Compound & Space group & Case & Theory & Remark & Ω$_{rel}$ at q = 0 [Å³] \\
\hline
polar orthorhombic hafnium dioxide & Pca2$_{1}$ & C–Y complex ($\mathrm{C_{O}}$–$\mathrm{Y_{Hf}}$), charge-state-specific ground-state geometry & DD-r2SCAN & not checked against measurements & 9.6 \\